Formula, Symmetry, System, Theory, Remark, Result, lab value
O4TiW, No. 65, -, DFT-LDA, -, formation energy -2.92 eV/atom, -
HfO6SnSr2, No. 87, -, GGA-PBE, -, atomic volume 14.0 A^3/atom, -
InAlAsP, P3m1, -, DFT-LDA, -, atomic volume 23.6 A^3/atom, -
MnCl2, C2/m, -3% biaxial strain in the (001) plane, DFT-LDA, -, highest spin magnetic moment among all atomic sites 4.660 μB; energy relative to the unstrained structure 10.20 meV per atom; half-trace of the in-plane stress tensor (compression negative) -2.750 GPa, -
NbSe4W, No. 8, -, GGA-PBE, doubtful: it includes the strain energy of another functional's geometry, formation energy -0.70 eV/atom, -
CuBiO2, P3m1, at 4 GPa, PBE0, -, calculated minimum vertical band gap 2.863 eV, -
CGeSi2, No. 8, -, GGA-PBEsol, -, atomic volume 14.9 A^3/atom, -
Ge4SSe2Te, No. 6, +3% uniaxial strain along [010], rev-vdW-DF2, -, direction-averaged hole mass mh (harmonic mean) 0.318 m_e; energy relative to the unstrained structure 3.198 meV per atom; uniaxial stress (tension positive) 1.420 GPa, -
GeSb2Se2Te2, -, "sheet, +0.75% biaxial strain in its plane", RPBE, doubtful, electron affinity 5.20 eV, -
CoPt4Ni3Si8, Pm, +2.4% uniaxial strain along [001], GGA-PBE, doubtful: the result may have an error that comes from the set-up or the analysis, distance from Ni to its farthest first-shell neighbor 2.819 Å, -
GeSi3, No. 156, -, WC, -, formation energy 0.02 eV/atom, -
Hg6S5Se, No. 115, -, PET-OMAD-S+D3(BJ) (machine-learned potential), without LO-TO splitting, highest optical phonon frequency at Γ 276 cm^-1, -
NiAg2Zn, P4/mmm, -, GGA-PBEsol, -, lowest zone-centre optic mode frequency (negative when imaginary) 104.6 cm^-1, -
BrSbZn2, No. 156, +1% uniaxial strain along [1-100], PBE+D3(BJ), -, unit-cell parameter a 4.422 Å; c 6.874 Å; mass per unit volume 4.792 g/cm3; mean nearest-neighbour distance 2.588 Å; shortest bond length from Br to its first coordination sphere 2.708 Å; distance from Br to its farthest first-shell neighbor 2.925 Å, -
CdPbTi2, No. 47, -, GGA-PBE, -, unit-cell parameter a 3.084 Å; lattice parameter b 4.236 Å; c 6.088 Å; mass per unit volume 8.672 g/cm3; mean nearest-neighbour distance 2.975 Å; shortest bond length from Pb to its first coordination sphere 3.044 Å, -
rhombohedral KNbO3, No. 160, -, PBE0, -, calculated bandgap 4.33 eV, -
O3ScY, No. 194, -, GGA-PBE, -, unit-cell parameter a 3.582 Å; c 12.39 Å; mass per unit volume 4.388 g/cm3; mean nearest-neighbour distance 2.119 Å; shortest bond length from Y to its first coordination sphere 2.306 Å; distance from Y to its farthest first-shell neighbor 2.306 Å, "O3ScY (perovskite, Pnma): density 4.931 g/cm³ (from unit-cell volume)"
AlGa2N3, No. 186, -, PET-OMat-S+D3(BJ) (machine-learned potential), -, atomic volume 11.1 A^3/atom, -
TiPBr, P3m1, -1.5% biaxial strain in the (0001) plane, PBE+D3(BJ), -, lowest zone-centre optic mode frequency (negative when imaginary) 120.2 cm^-1, -
MoSe4W, -, "sheet, +4% biaxial strain in its plane", GGA-PBE, -, electron affinity 4.30 eV, -
Co3GeHf3Si2, No. 189, -, SevenNet-0 (machine-learned potential), -, Hill-averaged shear modulus GH 53.50 GPa; polycrystalline Young's modulus (Hill) 145.0 GPa; elastic constant C11 226.3 GPa; elastic constant C12 128.3 GPa; elastic constant C13 143.6 GPa; elastic constant C33 216.4 GPa, -
Mo8Se3Te, No. 156, -, DFT-LDA, -, D(E) averaged from about 0.4 eV below to about 0.4 eV above EF 0.741 states/eV per atom, -
Ag2Nb3S6Te, Amm2, +3% biaxial strain in the (001) plane, DFT-LDA, -, D(E) averaged from about 0.4 eV below to about 0.4 eV above EF 0.402 states/eV per atom, -
Ga2AlBN4, Pm, -3% biaxial strain in the (001) plane, rSCAN, -, energy relative to the unstrained structure 27.33 meV per atom; half-trace of the in-plane stress tensor (compression negative) -15.25 GPa, -
BaO6SrTi2, No. 8, -, GW (G₀W₀@PBE), -, calculated bandgap 3.62 eV, "Ba0.5Sr0.5TiO3 (alloy, Pm-3m): optical gap 3.05 eV (film, spin-coated at 5500 rpm on Si, annealed at 850 C, Tauc plot from reflectance)"
BaO6SrTiZr, No. 216, -2.4% biaxial strain in the (001) plane, GGA-PBEsol, -, atomic volume 12.8 A^3/atom, -
BC8 Sn, -, -, GGA-PBEsol, -, D(E) averaged from about 0.2 eV below to about 0.2 eV above EF 0.310 states/eV per atom, -
CoNi3Ge2Si2, Pm, -, PET-OMat-S (machine-learned potential), -, atomic volume 12.8 A^3/atom, -
InGa4AlN6, Cm, -, GFN1-xTB (tight binding), -, atomic volume 13.5 A^3/atom, -
BiInO6Sc2, No. 8, -, SevenNet-0 (machine-learned potential), without LO-TO splitting, highest optical phonon frequency at Γ 612 cm^-1, -
4H-GaSe, -, -, PET-OMAD-S (machine-learned potential), doubtful: it includes the strain energy of another functional's geometry, energy per atom referenced to the P-6m2 structure 0.20 meV per atom, -
TiS2, -, sheet, GGA-PBEsol, without LO-TO splitting, highest optical phonon frequency at Γ 388 cm^-1, -